Within r²SCAN+rVV10, a free-standing (001) film of 6 cation layers cut from tetragonal (P42/nmc) Hf0.5Zr0.5O2 (indexed on a 3.6 × 3.6 × 5.2 Å cell, Hf and Zr in alternate planes, with 1 HF taken up on each face per 26 Å² cell) (remark: not checked against measurements; the film left that phase as it relaxed, and what it became depends on the search; sensitive to the arrangement of H) is found to have a mean QTAIM charge of the cations in cation plane 1 from the surface with the higher vacuum level of 2.66 e, a mean QTAIM charge of the cations in cation plane 2 from the surface with the higher vacuum level of 2.66 e, a mean QTAIM charge of the cations in cation plane 3 from the surface with the higher vacuum level of 2.66 e, a mean QTAIM charge of the cations in cation plane 4 from the surface with the higher vacuum level of 2.66 e, a mean QTAIM charge of the cations in cation plane 5 from the surface with the higher vacuum level of 2.66 e and a mean QTAIM charge of the cations in cation plane 6 from the surface with the higher vacuum level of 2.67 e.
Within r²SCAN+rVV10, a free-standing fluorite (Fm-3m) CeO2(100) slab with 6 cation layers (with 1 × (3 O replaced by 2 N) on each face per 29 Å² cell) (remark: not checked against measurements) is found to have an average Bader charge on the cations of cation plane 1, counting inwards from the surface (mean of the two sides) of 2.09 e, an average Bader charge on the cations of cation plane 2, counting inwards from the surface (mean of the two sides) of 2.30 e and an average Bader charge on the cations of cation plane 3, counting inwards from the surface (mean of the two sides) of 2.38 e.